Crystal & Space group & Functional & Peak n-type ZT at 900 K with the lattice thermal conductivity scaled from 300 K \\
\hline
Cs4HgGa12Sb6P4 & I-42m, no. 121 & derived from AMSET without the carriers' screening of phonons (r²SCAN's bands fitted to HSE06's, with spin-orbit coupling), and from the phonons' Boltzmann equation (r²SCAN) & 2.75 \\
SbS2 & C2/m, no. 12 & derived from AMSET without the carriers' screening of phonons (r²SCAN's bands fitted to HSE06's, with spin-orbit coupling), and from the phonons' Boltzmann equation (r²SCAN+rVV10) & 0.71 \\